Simulation summary

Crystal & Symmetry & Case & Method & Remark & Result \\
\hline
gas-phase reaction Al(dmap)I2 → Al(CH3)I2 + CH3N(CH3)CH2CHO & - & dmap: 1-dimethylamino-2-propoxide & rev-vdW-DF2//PBE0-D3(BJ) & not checked against measurements & 298 K enthalpy of reaction 272.9 kJ/mol \\
amorphous Ga-Zn oxide (Ga:Zn = 1:5) & - & O atom (bonded to 4 Zn; 3.70 Å from the defect) (the lower in coupling of 2 such) at interstitial H (charge -1; as a hydroxyl; nearest metals Zn at 2.3 Å, Zn at 2.4 Å, Ga at 2.5 Å, Zn at 2.5 Å and Zn at 2.6 Å) & HSE06 on r²SCAN geometries & such values missed their lab check; a learned potential made the glass; it may ionize in a larger cell; metals trap two of the electrons, and in HSE06 such forms are almost never as stable as charge +1; includes a lasting rearrangement of the glass & oxygen-17 quadrupolar coupling C_Q -2.42 MHz \\
gas-phase electron-impact dissociative ionization TaF(OH) + e⁻ → OH⁺ + TaF + 2e⁻ & - & - & ωB97M-V//ωB97X-D3(BJ) & not checked against measurements; a ground state's spin is unsure & thermochemical reaction threshold ΔE(0 K) 18.27 eV \\
hexagonal La2O3 & P-3m1 & P migration by the interstitial mechanism, path: the lowest for long-range travel within one plane, charge -1 & HSE06 & not checked against measurements & barrier height for migration 1.19 eV; volume of migration, defined as +∂Em/∂p 0.4 Å3; biaxial strain sensitivity of the activation energy for migration, (001) plane, tension positive 122 meV/%; (∂Em/∂ε)_min over orientations, uniaxial stress along [100], tension positive -36 meV/%; upper limit over orientations of the slope of hopping barrier versus tensile strain, uniaxial loading along [100] 134 meV/% \\
a-SiO2 with an OH site density of 4.1 sites/nm² & - & reaction O-H* + Hf(NEtMe)4 → O-Hf(NEtMe)3* + HNEtMe (Hf(NEtMe)4 = tetrakis(ethylmethylamido)hafnium) at a full inhibitor layer of bis(dimethylamino)dimethylsilane (bound by SiMe2(NMe2)2 + H* → SiC4H12N* + C2H7N; 2.1 per nm²), less one molecule per cell,, 1.45 nm² periodic slab model & r²SCAN+rVV10 & one patch of a glass that a learned potential made; the reference layer relaxed to a lower form; the slab has a lower form & Bader net atomic charge of the reacting O at the saddle point -1.53 e; Bader net atomic charge of the reacting H at the saddle point 0.57 e; Bader net atomic charge of the reacting Hf at the saddle point 2.41 e; Bader net atomic charge of the reacting N at the saddle point -1.27 e \\
a-InGaO (In:Ga = 1:2) & - & Ga atom (bonded to 4 O; 3.05 Å from the defect) at interstitial H (charge -1; as a hydroxyl; nearest metals Ga at 2.3 Å, Ga at 2.6 Å, Ga at 2.7 Å, In at 2.8 Å and Ga at 3.1 Å) & r2SCAN & not checked against measurements; a learned potential made the glass; metals trap two of the electrons, and in HSE06 such forms are almost never as stable as charge +1; includes a lasting rearrangement of the glass; without the cell's charged background, about 0.2 eV higher per unit of positive charge; with the core hole its sign may differ & initial-state Ga 1s core-level binding energy shift relative to the Ga average in the defect-free film 0.22 eV; Ga 1s binding energy shift without final-state effects, relative to the same atom in the absence of the defect 0.20 eV \\
one F atom replacing one O atom in amorphous In-Ga-Zn oxide (In:Ga:Zn atomic ratio 2:2:1) & - & O site, original bond lengths 1.93 Å (Ga), 2.09 Å (In), 2.15 Å (Zn), 2.15 Å (In) & HSE06 & a learned potential made the glass; not checked against measurements; one site in one model; includes a lasting rearrangement of the glass & Ec − ε(−1/+1) -0.65 eV \\
a-Ta2O5 with an OH site density of 4.7 sites/nm² & - & reaction Ru(tmm)(CO)3 → Ru(tmm)(CO)2* + CO (Ru(tmm)(CO)3 = tricarbonyl(trimethylenemethane)ruthenium) at a full inhibitor layer of trimethoxy(propyl)silane (bound by Si(nPr)(OMe)3 + H* → SiC5H13O2* + CH4O; 1.6 per nm²), 1.27 nm² slab cell, gas phase at 10 Pa & transition-state theory on r²SCAN+rVV10 & not checked against measurements; one patch of a glass that a learned potential made; the slab has a lower form; with estimated vibrations & Arrhenius activation energy of the gaseous product's desorption step, 250 °C 0.24 eV; log10 of the product desorption prefactor in s⁻¹ (250 °C) 14.3; 250 °C desorption rate constant of the gaseous product, as log10(k/s⁻¹) 12.0 \\